Simulation summary

When *Al(CH3)Cl2 → *Al(CH3)Cl + *Cl on Al3Ta(110) (Al-terminated) is calculated with harmonic transition-state theory on RPBE//rev-vdW-DF2, the log10(kf/s⁻¹) at 200 °C is 8.7, the log10(kf/s⁻¹) at 300 °C is 9.5, the log10(kf/s⁻¹) at 400 °C is 10.0, the log₁₀(k_−1/s⁻¹), reverse step, per site with θ = 1 for each reacting adsorbate, T = 300 °C is 12.3 and the log10 of the fraction of gas-phase collisions with the surface that lead to reaction at 300 °C is 0.0.

We ran harmonic transition-state theory on r2SCAN+rVV10//rev-vdW-DF2 on CH3C(CH2)N(a) → CH3CCH2(a) + N(a) on the Al-terminated (001) face of θ-CuAl2 (remark: the same calculation in rev-vdW-DF2 missed its lab check on barriers) and found that its log10(kf/s⁻¹) at 200 °C is -0.8, its log10(kf/s⁻¹) at 300 °C is 1.6, its log10(kf/s⁻¹) at 400 °C is 3.2 and its log₁₀(k_−1/s⁻¹), reverse step, per site with θ = 1 for each reacting adsorbate, T = 300 °C is -1.9.

We ran harmonic transition-state theory on RPBE//rev-vdW-DF2 on the reaction SiCl3I* → SiCl2I* + Cl* on Si-terminated hexagonal MoSi2(10-11) (remark: the surface itself rearranges; the reactant is unbound in this method, so this means little) and found that its log10(kf/s⁻¹) at 200 °C is -0.6, its log10(kf/s⁻¹) at 300 °C is 1.8 and its log10(kf/s⁻¹) at 400 °C is 3.4.

When the reaction CH3NH* → CH2NH* + H* on Al/Rh-terminated RhAl(110) is calculated with harmonic transition-state theory on RPBE//rev-vdW-DF2, the log10(kf/s⁻¹) at 200 °C is 4.0, the log10(kf/s⁻¹) at 300 °C is 5.5, the log10(kf/s⁻¹) at 400 °C is 6.5 and the log₁₀(k_−1/s⁻¹), reverse step, per site with θ = 1 for each reacting adsorbate, T = 300 °C is 7.5.

When transfer of one H atom from adsorbed cyclo[CCHCHCHCH] to the surface, giving cyclo[CCCHCHCH]*, on the silicon-terminated (110) facet of Mo3Si is calculated with harmonic transition-state theory on optB88-vdW//rev-vdW-DF2 (remark: the same calculation in rev-vdW-DF2 missed its lab check on barriers), the log10(kf/s⁻¹) at 200 °C is 3.1, the log10(kf/s⁻¹) at 300 °C is 4.9, the log10(kf/s⁻¹) at 400 °C is 6.2 and the log₁₀(k_−1/s⁻¹), reverse step, per site with θ = 1 for each reacting adsorbate, T = 300 °C is 8.6.

We ran harmonic transition-state theory on RPBE//rev-vdW-DF2 on the surface reaction SiBrCH3* → CH3* + SiBr* on the Si termination of TiSi(210) indexed with b < c < a and found that its log10(kf/s⁻¹) at 200 °C is -1.6, its log10(kf/s⁻¹) at 300 °C is 1.0, its log10(kf/s⁻¹) at 400 °C is 2.8 and its log₁₀(k_−1/s⁻¹), reverse step, per site with θ = 1 for each reacting adsorbate, T = 300 °C is 9.6.

We ran harmonic transition-state theory on RPBE//rev-vdW-DF2 on the surface reaction CH3_ads → CH2_ads + H_ads on single-crystal Mo(321) and found that its log10(kf/s⁻¹) at 200 °C is 4.0, its log10(kf/s⁻¹) at 300 °C is 5.5, its log10(kf/s⁻¹) at 400 °C is 6.5 and its log₁₀(k_−1/s⁻¹), reverse step, per site with θ = 1 for each reacting adsorbate, T = 300 °C is 4.8.

When the decomposition of surface-bound SiIOCH3 to surface-bound CH3O and SiI on silicon-terminated TaSi2(10-12) is calculated with harmonic transition-state theory on r2SCAN+rVV10//rev-vdW-DF2 (remark: the same calculation in rev-vdW-DF2 missed its lab check on barriers; a pose with a barely broken bond is lower), the log10(kf/s⁻¹) at 200 °C is 12.6, the log10(kf/s⁻¹) at 300 °C is 12.6 and the log10(kf/s⁻¹) at 400 °C is 12.7.

When decomposition of adsorbed RhCl(CO)2 to adsorbed RhCl(CO) and adsorbed CO on Rh(111) with 6.0 preadsorbed H atoms per nm² (1.01 nm² surface supercell) is calculated with harmonic transition-state theory on rev-vdW-DF2 (remark: this method missed its lab check on clean surfaces' barriers; the saddle has no imaginary mode on a rigid slab; the saddle is mainly another motion than the bond's breaking; may be too fast, as any rise to the separated fragments isn't counted), the log10(kf/s⁻¹) at 200 °C is 11.3, the log10(kf/s⁻¹) at 300 °C is 11.5, the log10(kf/s⁻¹) at 400 °C is 11.7 and the decadic logarithm of the reactive sticking coefficient at 300 °C in the absence of blocking by the layer is 0.0.

We ran harmonic transition-state theory on RPBE//rev-vdW-DF2 on SiH3CH3* → CH3* + SiH3* on Si-terminated tetragonal WSi2(112) (remark: the reactant is unbound in this method, so this means little) and found that its log10(kf/s⁻¹) at 200 °C is -4.0, its log10(kf/s⁻¹) at 300 °C is -1.4 and its log10(kf/s⁻¹) at 400 °C is 0.4.

When the reaction CH3CH2NHCH3* → CH3CHNHCH3* + H* on Ru(0001) is calculated with harmonic transition-state theory on RPBE//rev-vdW-DF2, the log10(kf/s⁻¹) at 200 °C is 7.0, the log10(kf/s⁻¹) at 300 °C is 8.1, the log10(kf/s⁻¹) at 400 °C is 8.8, the log₁₀(k_−1/s⁻¹), reverse step, per site with θ = 1 for each reacting adsorbate, T = 300 °C is 6.3 and the log10 of the fraction of gas-phase collisions with the surface that lead to reaction at 300 °C is -7.7.

We ran harmonic transition-state theory on r2SCAN+rVV10//rev-vdW-DF2 on the reaction cyclo[CH(O)CH2CHCHCHCHCH2CH]* + O* → cyclo[C(O)CH2CHCHCHCHCH2CH]* + OH* on Cu(111) (remark: the same calculation in rev-vdW-DF2 missed its lab check on barriers) and found that its log10(kf/s⁻¹) at 200 °C, per site at unit coverages is -1.3, its log10(kf/s⁻¹) at 300 °C, per site at unit coverages is 1.4, its log10(kf/s⁻¹) at 400 °C, per site at unit coverages is 3.3 and its log₁₀(k_−1/s⁻¹), reverse step, per site with θ = 1 for each reacting adsorbate, T = 300 °C is -8.3.

When the reaction cyclo[C(CH3)(SiCl2)CHCHCHCH]* → (MeCp)* + SiCl2* on Si-terminated ZrSi2(021) (axes c < a < b) is calculated with harmonic transition-state theory on optB88-vdW//rev-vdW-DF2 (remark: the same calculation in rev-vdW-DF2 missed its lab check on barriers), the log10(kf/s⁻¹) at 200 °C is 6.2, the log10(kf/s⁻¹) at 300 °C is 7.5, the log10(kf/s⁻¹) at 400 °C is 8.4 and the log₁₀(k_−1/s⁻¹), reverse step, per site with θ = 1 for each reacting adsorbate, T = 300 °C is 1.5.

When the reaction Si3H8* → SiH3SiH2SiH2* + H* on Si-terminated PtSi(011) (axes b < a < c) is calculated with harmonic transition-state theory on rev-vdW-DF2 (remark: this method missed its lab check on barriers), the log10(kf/s⁻¹) at 200 °C is 9.2, the log10(kf/s⁻¹) at 300 °C is 9.6, the log10(kf/s⁻¹) at 400 °C is 9.9, the log₁₀(k_−1/s⁻¹), reverse step, per site with θ = 1 for each reacting adsorbate, T = 300 °C is -1.5 and the log10 of the fraction of gas-phase collisions with the surface that lead to reaction at 300 °C is -2.9.

We ran harmonic transition-state theory on RPBE//rev-vdW-DF2 on the reaction CH2NH2* → CH2NH* + H* on W(110) and found that its log10(kf/s⁻¹) at 200 °C is 3.7, its log10(kf/s⁻¹) at 300 °C is 5.3, its log10(kf/s⁻¹) at 400 °C is 6.5 and its log₁₀(k_−1/s⁻¹), reverse step, per site with θ = 1 for each reacting adsorbate, T = 300 °C is -2.9.

When the reaction CCHCHC* → CHCHC* + C* on Ir(111) precovered with 3.9 O per nm² (1.03 nm² cell) is calculated with harmonic transition-state theory on r2SCAN+rVV10//rev-vdW-DF2 (remark: the same calculation in rev-vdW-DF2 missed its lab check on clean surfaces' barriers), the log10(kf/s⁻¹) at 200 °C is -5.2, the log10(kf/s⁻¹) at 300 °C is -2.0, the log10(kf/s⁻¹) at 400 °C is 0.3 and the log₁₀(k_−1/s⁻¹), reverse step, per site with θ = 1 for each reacting adsorbate, T = 300 °C is 4.3.

We ran harmonic transition-state theory on r2SCAN+rVV10//rev-vdW-DF2 on the elementary step Ti(NH)Cl4* + H* → Ti(NH)Cl3* + HCl* on N/Ti-terminated TiN(100) (remark: the same calculation in rev-vdW-DF2 missed its lab check on barriers; only an estimate, as no saddle converged; a reactant or product has no intact minimum) and found that its log10(kf/s⁻¹) at 200 °C, per site at unit coverages is -5.3, its log10(kf/s⁻¹) at 300 °C, per site at unit coverages is -2.0 and its log10(kf/s⁻¹) at 400 °C, per site at unit coverages is 0.3.

We ran harmonic transition-state theory on rev-vdW-DF2 on the transfer of CH3N(CH3)CHCH(CH3)O from adsorbed Ni(CH3N(CH3)CHCH(CH3)O) onto the Si-terminated NiSi2(111) surface leaving Ni as an adatom (remark: this method missed its lab check on barriers) and found that its log10(kf/s⁻¹) at 200 °C is 7.7, its log10(kf/s⁻¹) at 300 °C is 8.9, its log10(kf/s⁻¹) at 400 °C is 9.7 and its log₁₀(k_−1/s⁻¹), reverse step, per site with θ = 1 for each reacting adsorbate, T = 300 °C is 10.2.

When AlH(CH3)2Cl* dissociation into AlH(CH3)Cl* and CH3* on the Al/Ni-terminated NiAl(110) surface is calculated with harmonic transition-state theory on optB88-vdW//rev-vdW-DF2 (remark: the same calculation in rev-vdW-DF2 missed its lab check on barriers; an earlier saddle may be higher), the log10(kf/s⁻¹) at 200 °C is 6.0, the log10(kf/s⁻¹) at 300 °C is 7.0, the log10(kf/s⁻¹) at 400 °C is 7.7 and the log₁₀(k_−1/s⁻¹), reverse step, per site with θ = 1 for each reacting adsorbate, T = 300 °C is 5.2.

We ran harmonic transition-state theory on rev-vdW-DF2 on the reaction Mo((CH3)3CN)2(N(CH3)2)2(NH3)* → Mo((CH3)3CN)2(N(CH3)2)(NH3)* + N(CH3)2* on Mo/N-terminated β-Mo2N(001) (remark: this method missed its lab check on barriers; the program warned about an electronic state) and found that its log10(kf/s⁻¹) at 200 °C is 5.5, its log10(kf/s⁻¹) at 300 °C is 6.9, its log10(kf/s⁻¹) at 400 °C is 7.9 and its log₁₀(k_−1/s⁻¹), reverse step, per site with θ = 1 for each reacting adsorbate, T = 300 °C is 1.1.

When the reaction (Cp)* + O* → cyclo[CCHCHCHCH]* + OH* on Ni(111) is calculated with harmonic transition-state theory on r2SCAN+rVV10//rev-vdW-DF2 (remark: the same calculation in rev-vdW-DF2 missed its lab check on barriers), the log10(kf/s⁻¹) at 200 °C, per site at unit coverages is 0.2, the log10(kf/s⁻¹) at 300 °C, per site at unit coverages is 2.4, the log10(kf/s⁻¹) at 400 °C, per site at unit coverages is 4.0 and the log₁₀(k_−1/s⁻¹), reverse step, per site with θ = 1 for each reacting adsorbate, T = 300 °C is 8.3.

When the surface reaction HCHO_ads → CH2_ads + O_ads on single-crystal Pt(111) is calculated with harmonic transition-state theory on optB88-vdW//rev-vdW-DF2 (remark: the same calculation in rev-vdW-DF2 missed its lab check on barriers), the log10(kf/s⁻¹) at 200 °C is -2.0, the log10(kf/s⁻¹) at 300 °C is 0.7, the log10(kf/s⁻¹) at 400 °C is 2.6, the log₁₀(k_−1/s⁻¹), reverse step, per site with θ = 1 for each reacting adsorbate, T = 300 °C is 2.2 and the log10 of the fraction of gas-phase collisions with the surface that lead to reaction at 300 °C is -11.5.

When the reaction Ti(cyclo[CCHCHCHCH])* → Ti* + cyclo[CCHCHCHCH]* on Si-terminated C54-TiSi2(111) precovered with 2.2 Ti(Cp) per nm² (1.82 nm² surface supercell) is calculated with harmonic transition-state theory on r2SCAN+rVV10//rev-vdW-DF2 (remark: the same calculation in rev-vdW-DF2 missed its lab check on clean surfaces' barriers; only an estimate, as no saddle converged), the log10(kf/s⁻¹) at 200 °C is -6.7, the log10(kf/s⁻¹) at 300 °C is -3.2 and the log10(kf/s⁻¹) at 400 °C is -0.7.

We ran harmonic transition-state theory on rev-vdW-DF2 on the reaction Al(C2H5)(EtCp)* → Al(EtCp)* + C2H5* on Al-terminated RuAl(100) (remark: this method missed its lab check on barriers) and found that its log10(kf/s⁻¹) at 200 °C is 6.9, its log10(kf/s⁻¹) at 300 °C is 8.2, its log10(kf/s⁻¹) at 400 °C is 9.1 and its log₁₀(k_−1/s⁻¹), reverse step, per site with θ = 1 for each reacting adsorbate, T = 300 °C is 11.0.